Simulation summary

When W₂Re₂SSe₇ (P3m1, no. 156) is calculated with MACE-MPA-0 (machine-learned potential) (remark: doubtful: it includes the strain energy of another functional's geometry), the E_form is -0.35 eV per atom.
We ran PBE+D3 on Ba₂PbSnF₈ (P4mm, no. 99) (remark: doubtful: it includes the strain energy of another functional's geometry) and found that its E_form is -3.12 eV per atom.
We ran GGA-PBE on V₂ZnAl (P4/mmm, no. 123) (remark: doubtful: it includes the strain energy of another functional's geometry) and found that its E_form is -0.12 eV per atom.
When Co₄SiGe₃ (R3, no. 146) is calculated with GGA-PBEsol, the E_form is -0.39 eV per atom.